Simulation summary

crystal & symmetry & functional & remark & result & measured \\
\hline
orthorhombic Ca2SnO4(010)/monoclinic ScAl3N4(010) [wurtzite (11-20)] & - & r2SCAN+rVV10 & - & ideal work of separation 2.22 J m-2; minimum atom–atom distance between film and substrate 1.78 Å; interfacial dipole energy -0.479 eV & - \\
β-(In0.125Ga0.875)2O3/β-Al0.75In0.5Ga0.75O3 heterojunction, pseudomorphic on β-Ga2O3(010) & - & a dielectric-dependent hybrid + SOC & - & conduction band step from the first layer to the second layer 0.190 eV; calculated energy gap of the first layer 4.85 eV; calculated energy gap of the second layer 4.96 eV & - \\
F-43m CdS(110) on F-43m GaAs(110) & - & r2SCAN+rVV10 with HSE06 band edges & - & valence band step from the substrate to the film -1.43 eV; conduction band step from the substrate to the film -0.623 eV & - \\
orthorhombic InI(111)/tetragonal BaTiO3(110) & - & r2SCAN+rVV10 & - & ideal work of separation 0.716 J m-2; minimum atom–atom distance between film and substrate 2.31 Å; interfacial dipole energy 1.01 eV & - \\
wurtz-stannite AgCd2GaS4(110)/hexagonal ZnO(10-10) & - & r2SCAN+rVV10 & - & ideal work of separation 0.878 J m-2; minimum atom–atom distance between film and substrate 2.26 Å; interfacial dipole energy 0.201 eV & - \\
CaC2-type BaO2 & - & r²SCAN & - & r²SCAN adhesion energy per unit area on silver (111) 0.28 J m-2; specific interfacial energy in contact with silver (111) using the r2SCAN functional 0.97 J m-2; ratio of work of adhesion to work of cohesion for the interface with Ag(111) (DFT-r2SCAN) 0.15 & - \\
P63/mcm Sc5Ge3(10-10) on I4/mmm In(101) & - & r2SCAN+rVV10 & - & ideal work of separation 2.11 J m-2; minimum atom–atom distance between film and substrate 2.72 Å; Φ(film) − Φ(substrate) -0.752 eV & - \\
hexagonal Zr(0001)/c-BN(110) & - & r2SCAN+rVV10 & this method failed a lab check: work of separation & ideal work of separation 2.77 J m-2 & - \\
film of rhombohedral MoS2(0001) on hexagonal GaS(0001) & - & r2SCAN+rVV10 with HSE06 band edges & - & valence band step from the substrate to the film 0.522 eV; conduction band step from the substrate to the film -0.344 eV & - \\
hexagonal Nb3Se4(10-10)/SiO2(001) (I-42d) contact & - & r2SCAN+rVV10 with HSE06 band edges & this method failed a lab check: a barrier's change between two metals on one substrate & n-SBH 3.40 eV; p-SBH 4.43 eV & - \\
Cmcm NiB(110) on I-42m Zr3GeO8(103) & - & r2SCAN+rVV10 with HSE06 band edges & this method failed a lab check: a barrier's change between two metals on one substrate & n-SBH 1.89 eV; p-SBH 3.83 eV & - \\
hexagonal Ho(0001)/tetragonal CdZnTe2(112) [zincblende (110)] & - & r2SCAN+rVV10 & this method failed a lab check: work of separation & ideal work of separation 1.90 J m-2 & - \\
CdF2(111) (fluorite type)–Pt(111) interface & - & r2SCAN+rVV10 & this method failed a lab check: a work of adhesion's change between two substrates & ideal work of separation 0.720 J m-2; W_ad (capped at 2γ_metal) 0.725 J m-2; equilibrium wetting angle θ_eq 131 degrees & - \\
single-layer PtSe2 on a Cd(0001) electrode & - & r2SCAN+rVV10 & - & W_ad (unrelaxed) 0.567 J m-2; interfacial spacing 3.02 Å; work function Φ of the contact 3.89 eV; vacuum level change (sheet-covered minus bare surface) 0.744 eV & - \\
cubic TiN(100)/tetragonal ZnGa2Te4(100) & - & r2SCAN+rVV10 & - & minimum atom–atom distance between film and substrate 2.74 Å; interfacial dipole energy -2.82 eV & - \\
cubic DyH2(111)/rhombohedral CaCO3(10-14) contact & - & r2SCAN+rVV10 with HSE06 band edges & this method failed a lab check: a barrier's change between two metals on one substrate; 4f levels left out & n-SBH 1.82 eV; p-SBH 5.31 eV & - \\
R-3m KTbS2(10-14) on P-3m1 MgCl2(0001) & - & r2SCAN+rVV10 & - & ideal work of separation 0.199 J m-2; minimum atom–atom distance between film and substrate 3.27 Å; interfacial dipole energy 0.243 eV & - \\
FeNi/a-Al2O3 & - & r²SCAN & a learned potential made the glass & work function of the separated electrode 4.31 eV; W_sep (unrelaxed) 1.49 J m-2 & - \\
Pmn21 Ag3PSe4(110) on Fd-3m C(100) & - & r2SCAN+rVV10 & - & minimum atom–atom distance between film and substrate 1.80 Å & - \\
orthorhombic BeSiN2(010)/cubic InSb(110) & - & r2SCAN+rVV10 & - & ideal work of separation 0.685 J m-2; minimum atom–atom distance between film and substrate 2.13 Å; interfacial dipole energy 0.698 eV & - \\
tetragonal PtS(112)/orthorhombic Sr2Si(001) & - & r2SCAN+rVV10 & - & ideal work of separation 2.40 J m-2; minimum atom–atom distance between film and substrate 2.27 Å; interfacial dipole energy 2.76 eV & - \\
fcc Pd(100)/cubic Tl2PtCl6(100), lattice match 3 & - & r2SCAN+rVV10 & - & minimum atom–atom distance between film and substrate 2.41 Å; interfacial dipole energy 0.323 eV & - \\
cubic LaCd(100)/cubic FeNi3(100) & - & r2SCAN+rVV10 & - & ideal work of separation 3.35 J m-2; minimum atom–atom distance between film and substrate 2.53 Å; Φ(film) − Φ(substrate) -1.93 eV & - \\
Si(100) covered by Ti5Si3 & - & r²SCAN & - & interface energy 1.03 J m-2 & - \\
InP/In0.0625Al0.75Ga0.1875As heterojunction, pseudomorphic on In0.0625Al0.75Ga0.1875As(110) & - & HSE06 + SOC & - & conduction band step from the first layer to the second layer 0.390 eV; valence band step from the second layer to the first layer 0.167 eV; calculated energy gap of the first layer 1.39 eV; calculated energy gap of the second layer 1.95 eV & - \\
SrTiO3/CaHfO3 heterojunction, pseudomorphic on SrTiO3(001) & - & a dielectric-dependent hybrid + SOC & - & valence band step from the second layer to the first layer 0.673 eV; calculated energy gap of the first layer 3.45 eV; calculated energy gap of the second layer 6.71 eV & - \\
4H-CdBr2(0001) [4H polytype]/rhombohedral Sr2NI(0001) & - & r2SCAN+rVV10 & - & ideal work of separation 0.136 J m-2; minimum atom–atom distance between film and substrate 3.94 Å; interfacial dipole energy 0.0872 eV & - \\
Cd4Te2SeS & I-4 & r²SCAN & - & modulus of rigidity (G) 15 GPa; modulus of elasticity in tension 41 GPa & - \\
cubic LiBr(100)/cubic GaAs(110) & - & r2SCAN+rVV10 & - & ideal work of separation 0.329 J m-2; minimum atom–atom distance between film and substrate 2.67 Å; interfacial dipole energy -0.737 eV & - \\
ZnSe(001) covered by Dy & - & r2SCAN with HSE06 band edges & this method failed a lab check: a barrier's change between two contacts on one III–V crystal; this method failed a lab check: a barrier's change between two nitrides or other such compounds on Si or Ge; 4f levels left out & n-SBH 0.329 eV; p-SBH 1.96 eV & - \\
InP/InAs on InP(110) & - & HSE06 + SOC & - & conduction band step from the first layer to the second layer -0.397 eV; valence band step from the second layer to the first layer -0.613 eV; calculated energy gap of the first layer 1.38 eV; calculated energy gap of the second layer 0.375 eV & the interface of InP with InAs: conduction band offset 0.5 eV (InP's edge is the higher) \\
orthorhombic PtSi(011)/orthorhombic Ta3N5(001) & - & r2SCAN+rVV10 & - & minimum atom–atom distance between film and substrate 1.75 Å; interfacial dipole energy 1.83 eV & - \\